First-principles data

crystal & case & functional & remark & result \\
\hline
reaction MoH2Cp2* → MoH2(cyclo[CCHCHCHCH])(Cp)* + H* on Si-terminated tetragonal MoSi2(112) precovered with 4.8 I per nm² & slab area 1.65 × 10⁻¹⁴ cm² per cell & harmonic transition-state theory on optB88-vdW//rev-vdW-DF2 & the same calculation in rev-vdW-DF2 missed its lab check on clean surfaces' barriers; the surface itself rearranges; the layer rearranges into a higher form than its reference, and a lower one may exist; may be too fast, as any rise to the separated fragments isn't counted & log10 of the rate constant of the forward reaction in s⁻¹ at 200 °C 3.2; log10 of the rate constant of the forward reaction in s⁻¹ at 300 °C 4.8; log10 of the rate constant of the forward reaction in s⁻¹ at 400 °C 5.9 \\
reaction Ni(CH2CHCH2)(Cp)* + H* → Ni(Cp)* + CH3CHCH2* on Ni/Si-terminated NiSi(111) precovered with 2.6 H per nm² & slab area 1.16 × 10⁻¹⁴ cm² per cell & harmonic transition-state theory on r²SCAN+rVV10//rev-vdW-DF2 & the same calculation in rev-vdW-DF2 missed its lab check on clean surfaces' barriers; the layer rearranges into a higher form than its reference, and a lower one may exist; the path may rise further; only an estimate, as no saddle converged; may be too fast, as any rise to the separated fragments isn't counted & log10 of the forward rate constant in site⁻¹ s⁻¹ at 200 °C and unit coverages 5.5; log10 of the forward rate constant in site⁻¹ s⁻¹ at 300 °C and unit coverages 6.7; log10 of the forward rate constant in site⁻¹ s⁻¹ at 400 °C and unit coverages 7.5 \\
reaction Sc(CH3NCH2)(N(CH3)2)* → Sc(N(CH3)2)* + CH3NCH2* on Sc/Si-terminated ScSi(010) (axes c < a < b) & - & harmonic transition-state theory on r²SCAN+rVV10//rev-vdW-DF2 & the same calculation in rev-vdW-DF2 missed its lab check on barriers & log10 of the rate constant of the forward reaction in s⁻¹ at 200 °C -10.5; log10 of the rate constant of the forward reaction in s⁻¹ at 300 °C -6.3; log10 of the rate constant of the forward reaction in s⁻¹ at 400 °C -3.4; log10 k_b (s⁻¹ per site, unit coverages) at 300 °C 8.7 \\
the reaction N2H4* → 2 NH2* on Mo(321) precovered with 3.0 (CH3)3CN per nm² & 1.67 nm² cell & harmonic transition-state theory on RPBE//rev-vdW-DF2 & the layer has a lower arrangement that the search missed; the layer rearranges into a higher form than its reference, and a lower one may exist; the search may have missed a lower arrangement of the layer & log10 of the rate constant of the forward reaction in s⁻¹ at 200 °C 9.8; log10 of the rate constant of the forward reaction in s⁻¹ at 300 °C 10.5; log10 of the rate constant of the forward reaction in s⁻¹ at 400 °C 11.0; log10 k_b (s⁻¹ per site, unit coverages) at 300 °C -20.1 \\
reaction Ru(cymene)(tmm)* → Ru(CH2C(CH)CH2)(cymene)* + H* on Ru(0001) precovered with 10.1 H per nm² & 1.59 nm² cell, cymene: p-cymene, tmm: trimethylenemethane & harmonic transition-state theory on r²SCAN+rVV10//rev-vdW-DF2 & the same calculation in rev-vdW-DF2 missed its lab check on clean surfaces' barriers; the search may have missed a lower arrangement of the layer; may be too fast, as any rise to the separated fragments isn't counted & log10 of the rate constant of the forward reaction in s⁻¹ at 200 °C 10.0; log10 of the rate constant of the forward reaction in s⁻¹ at 300 °C 10.5; log10 of the rate constant of the forward reaction in s⁻¹ at 400 °C 10.9 \\
Zr(C2H4)Br3–H bond-breaking step Zr(C2H5)Br3* → Zr(C2H4)Br3* + H* on Al-terminated D023-ZrAl3(110) & - & harmonic transition-state theory on rev-vdW-DF2 & this method missed its lab check on barriers; the barrier may be too low, as DFT didn't follow the whole path & log10 of the rate constant of the forward reaction in s⁻¹ at 200 °C 6.5; log10 of the rate constant of the forward reaction in s⁻¹ at 300 °C 7.7; log10 of the rate constant of the forward reaction in s⁻¹ at 400 °C 8.5; log10 k_b (s⁻¹ per site, unit coverages) at 300 °C 6.6 \\
the reaction Al(C2H5)2(Cp)* → Al(C2H5)(Cp)* + C2H5* on Al/Ir-terminated IrAl(110) & - & harmonic transition-state theory on optB88-vdW//rev-vdW-DF2 & the same calculation in rev-vdW-DF2 missed its lab check on barriers; an adsorbate's ring lies on the surface, and has nearly left its metal & log10 of the rate constant of the forward reaction in s⁻¹ at 200 °C 8.2; log10 of the rate constant of the forward reaction in s⁻¹ at 300 °C 9.2; log10 of the rate constant of the forward reaction in s⁻¹ at 400 °C 9.8; log10 k_b (s⁻¹ per site, unit coverages) at 300 °C 5.2 \\
Mo(CO)6* dissociation to Mo(CO)5* + CO* on β-Mo2N(001) (Mo/N termination) & - & harmonic transition-state theory on rev-vdW-DF2 & this method missed its lab check on barriers; only an estimate, as no saddle converged & log10 of the rate constant of the forward reaction in s⁻¹ at 200 °C 9.3; log10 of the rate constant of the forward reaction in s⁻¹ at 300 °C 9.9; log10 of the rate constant of the forward reaction in s⁻¹ at 400 °C 10.4; log10 k_b (s⁻¹ per site, unit coverages) at 300 °C -3.9; log10 of the reactive sticking coefficient at 300 °C 0.0 \\
the reaction TiCpCl3* → TiCpCl2* + Cl* on Si-terminated C54-TiSi2(111) precovered with 8.8 Cl per nm² & 1.36 nm² cell & harmonic transition-state theory on r²SCAN+rVV10//rev-vdW-DF2 & the same calculation in rev-vdW-DF2 missed its lab check on clean surfaces' barriers; the surface itself rearranges; the layer rearranges into a lower form than its reference; the layer has a lower arrangement that the search missed; counts from the reactant's rearranged layer; the top may be too high, as its layer is in a higher form than the reactant's; the search may have missed a lower arrangement of the layer; may include a further rebuilding of the surface; no saddle, and the path may rise further; may be too fast, as any rise to the separated fragments isn't counted & log10 of the rate constant of the forward reaction in s⁻¹ at 200 °C -11.7; log10 of the rate constant of the forward reaction in s⁻¹ at 300 °C -7.7; log10 of the rate constant of the forward reaction in s⁻¹ at 400 °C -4.9 \\
CHCHCH* → C2H2* + CH* on Ir(100) & - & harmonic transition-state theory on r²SCAN+rVV10//rev-vdW-DF2 & the same calculation in rev-vdW-DF2 missed its lab check on barriers & log10 of the rate constant of the forward reaction in s⁻¹ at 200 °C 3.6; log10 of the rate constant of the forward reaction in s⁻¹ at 300 °C 5.2; log10 of the rate constant of the forward reaction in s⁻¹ at 400 °C 6.4; log10 k_b (s⁻¹ per site, unit coverages) at 300 °C -1.8 \\
the reaction Al(N(CH3)2)F* → Al(N(CH3)2)* + F* on Al-terminated Ni2Al3(10-11) & - & harmonic transition-state theory on r²SCAN+rVV10//rev-vdW-DF2 & the same calculation in rev-vdW-DF2 missed its lab check on barriers & log10 of the rate constant of the forward reaction in s⁻¹ at 200 °C 3.5; log10 of the rate constant of the forward reaction in s⁻¹ at 300 °C 5.1; log10 of the rate constant of the forward reaction in s⁻¹ at 400 °C 6.1; log10 k_b (s⁻¹ per site, unit coverages) at 300 °C 6.1 \\
the reaction TiF4* → TiF3* + F* on Al-terminated Al3Ti(110) precovered with 7.1 CH3 per nm² & 1.4 nm² cell & harmonic transition-state theory on rev-vdW-DF2 & this method missed its lab check on clean surfaces' barriers; the surface itself rearranges; the layer rearranges into a lower form than its reference; an adsorbed state may be short-lived; the layer has a lower arrangement that the search missed; counts from the reactant's rearranged layer; the top may be too high, as its layer is in a higher form than the reactant's; the search may have missed a lower arrangement of the layer; the layer is metastable; may be too fast, as any rise to the separated fragments isn't counted & log10 of the rate constant of the forward reaction in s⁻¹ at 200 °C 0.0; log10 of the rate constant of the forward reaction in s⁻¹ at 300 °C 2.2; log10 of the rate constant of the forward reaction in s⁻¹ at 400 °C 3.7 \\
the reaction SiH3CH3* → SiH2CH3* + H* on Si-terminated CoSi2(111) precovered with 5.4 CH3 per nm² & 1.12 nm² cell & harmonic transition-state theory on rev-vdW-DF2 & this method missed its lab check on clean surfaces' barriers; the surface itself rearranges; DFT didn't follow the whole path & log10 of the rate constant of the forward reaction in s⁻¹ at 200 °C 6.6; log10 of the rate constant of the forward reaction in s⁻¹ at 300 °C 7.5; log10 of the rate constant of the forward reaction in s⁻¹ at 400 °C 8.2; log10 k_b (s⁻¹ per site, unit coverages) at 300 °C 1.2; log10 of the reactive sticking coefficient at 300 °C, neglecting site blocking by the layer -4.7 \\
the reaction NiCp(NO)* → Ni(Cp)* + NO* on Al/Ni-terminated NiAl(110) precovered with 4.3 C2H5 per nm² & 0.94 nm² cell & harmonic transition-state theory on r²SCAN+rVV10//rev-vdW-DF2 & the same calculation in rev-vdW-DF2 missed its lab check on clean surfaces' barriers; the layer rearranges into a higher form than its reference, and a lower one may exist; the barrier may be too high, as the path starts above the reactants' lowest state; may be too fast, as any rise to the separated fragments isn't counted & log10 of the rate constant of the forward reaction in s⁻¹ at 200 °C 3.5; log10 of the rate constant of the forward reaction in s⁻¹ at 300 °C 5.2; log10 of the rate constant of the forward reaction in s⁻¹ at 400 °C 6.4 \\
reaction Cu(P(CH3)3)(Cp)* → Cu(cyclo[CCHCHCHCH])(P(CH3)3)* + H* on Al-terminated θ-CuAl2(001) precovered with 16.4 H per nm² & slab area 1.83 × 10⁻¹⁴ cm² per cell & harmonic transition-state theory on RPBE//rev-vdW-DF2 & the surface itself rearranges; the layer rearranges into a higher form than its reference, and a lower one may exist; may include a further rebuilding of the surface; may be too fast, as any rise to the separated fragments isn't counted; the reactant is unbound in this method, so this means little & log10 of the rate constant of the forward reaction in s⁻¹ at 200 °C -0.7; log10 of the rate constant of the forward reaction in s⁻¹ at 300 °C 1.9; log10 of the rate constant of the forward reaction in s⁻¹ at 400 °C 3.7 \\
reaction Hf(CH3O)(MeCp)2(CH3)(NH)* → Hf(CH3O)(MeCp)2(NH)* + CH3* on Hf/N-terminated HfN(100) & - & harmonic transition-state theory on r²SCAN+rVV10//rev-vdW-DF2 & the same calculation in rev-vdW-DF2 missed its lab check on barriers & log10 of the rate constant of the forward reaction in s⁻¹ at 200 °C 8.6; log10 of the rate constant of the forward reaction in s⁻¹ at 300 °C 9.4; log10 of the rate constant of the forward reaction in s⁻¹ at 400 °C 9.9; log10 k_b (s⁻¹ per site, unit coverages) at 300 °C -1.9 \\
Si2H6* + Br* → SiH3SiH2* + HBr* on Si-terminated TaSi2(10-12) with a Br precoverage of 7.9 per nm² & slab area 1.53 × 10⁻¹⁴ cm² per cell & harmonic transition-state theory on rev-vdW-DF2 & this method missed its lab check on clean surfaces' barriers; the surface itself rearranges; it may split as it lands; the layer rearranges into a higher form than its reference, and a lower one may exist; an adsorbed state may be short-lived; the layer has a lower arrangement that the search missed; the barrier may be too high, as the path starts above the reactants' lowest state; may include a further rebuilding of the surface & log10 of the forward rate constant in site⁻¹ s⁻¹ at 200 °C and unit coverages -5.9; log10 of the forward rate constant in site⁻¹ s⁻¹ at 300 °C and unit coverages -3.0; log10 of the forward rate constant in site⁻¹ s⁻¹ at 400 °C and unit coverages -1.0 \\
dissociation of adsorbed HCl into adsorbed Cl and H on the Si-terminated NbSi2(10-12) surface precovered with 13.7 F per nm² & slab area 1.53 × 10⁻¹⁴ cm² per cell & harmonic transition-state theory on RPBE//rev-vdW-DF2 & the surface itself rearranges; the layer rearranges into a higher form than its reference, and a lower one may exist; may include a further rebuilding of the surface & log10 of the rate constant of the forward reaction in s⁻¹ at 200 °C 4.6; log10 of the rate constant of the forward reaction in s⁻¹ at 300 °C 5.7; log10 of the rate constant of the forward reaction in s⁻¹ at 400 °C 6.4; log10 k_b (s⁻¹ per site, unit coverages) at 300 °C 5.3 \\
conversion of surface-bound cyclo[CCCH2CHCHCHCHCH] to cyclo[CCCH2CHCCHCHCH] by O adatoms, with OH* as co-product, on Rh(100) & - & harmonic transition-state theory on r²SCAN+rVV10//rev-vdW-DF2 & the same calculation in rev-vdW-DF2 missed its lab check on barriers & log10 of the forward rate constant in site⁻¹ s⁻¹ at 200 °C and unit coverages -1.1; log10 of the forward rate constant in site⁻¹ s⁻¹ at 300 °C and unit coverages 1.4; log10 of the forward rate constant in site⁻¹ s⁻¹ at 400 °C and unit coverages 3.1; log10 k_b (s⁻¹ per site, unit coverages) at 300 °C 1.4 \\
the reaction Sc(CH3)Cp2* → ScCp2* + CH3* on Al/Sc-terminated Al3Sc(111) & - & harmonic transition-state theory on optB88-vdW//rev-vdW-DF2 & the same calculation in rev-vdW-DF2 missed its lab check on barriers; an adsorbate's ring lies on the surface, and has nearly left its metal & log10 of the rate constant of the forward reaction in s⁻¹ at 200 °C 10.9; log10 of the rate constant of the forward reaction in s⁻¹ at 300 °C 11.3; log10 of the rate constant of the forward reaction in s⁻¹ at 400 °C 11.7 \\
reaction Ru(acac)2(CO)2* → Ru(acac)(CO)2* + acac* on Al-terminated RuAl(100) & acac: acetylacetonate & harmonic transition-state theory on RPBE//rev-vdW-DF2 & the barrier may be far too high, as the path may not begin at the reactant's lowest pose & log10 of the rate constant of the forward reaction in s⁻¹ at 200 °C 3.2; log10 of the rate constant of the forward reaction in s⁻¹ at 300 °C 4.9; log10 of the rate constant of the forward reaction in s⁻¹ at 400 °C 6.2 \\
the reaction Ti(CH3)Cl3* → Ti(CH3)Cl2* + Cl* on Al-terminated γ-TiAl(110) precovered with 8.8 H per nm² & 1.37 nm² cell & harmonic transition-state theory on optB88-vdW//rev-vdW-DF2 & the same calculation in rev-vdW-DF2 missed its lab check on clean surfaces' barriers; may be too fast, as any rise to the separated fragments isn't counted & log10 of the rate constant of the forward reaction in s⁻¹ at 200 °C 8.3; log10 of the rate constant of the forward reaction in s⁻¹ at 300 °C 9.2; log10 of the rate constant of the forward reaction in s⁻¹ at 400 °C 9.8; log10 of the reactive sticking coefficient at 300 °C, neglecting site blocking by the layer 0.0 \\
dissociation SiHCl3* → SiCl3* + H* on the mixed Ru/Si-terminated RuSi(110) surface (CsCl structure) precovered with 16.5 Ru atoms per nm² & slab area 0.97 × 10⁻¹⁴ cm² per cell & harmonic transition-state theory on rev-vdW-DF2 & this method missed its lab check on clean surfaces' barriers; the program warned about an electronic state; an adsorbed state may be short-lived; it may split as it lands; the saddle is mainly another motion than the bond's breaking; may be too fast, as any rise to the separated fragments isn't counted & log10 of the rate constant of the forward reaction in s⁻¹ at 200 °C 11.1; log10 of the rate constant of the forward reaction in s⁻¹ at 300 °C 11.3; log10 of the rate constant of the forward reaction in s⁻¹ at 400 °C 11.5 \\
step in which adsorbed cyclo[C(CH3)(SiI2)CHCHCHCH] gives up I to the Si-terminated ZrSi2(021) surface (axes c < a < b), leaving cyclo[C(CH3)(SiI)CHCHCHCH]* & - & harmonic transition-state theory on r²SCAN+rVV10//rev-vdW-DF2 & the same calculation in rev-vdW-DF2 missed its lab check on barriers; the saddle has no imaginary mode on a rigid slab; the barrier may be too low, as DFT didn't follow the whole path & log10 of the rate constant of the forward reaction in s⁻¹ at 200 °C 9.2; log10 of the rate constant of the forward reaction in s⁻¹ at 300 °C 9.8; log10 of the rate constant of the forward reaction in s⁻¹ at 400 °C 10.2; log10 k_b (s⁻¹ per site, unit coverages) at 300 °C -0.9 \\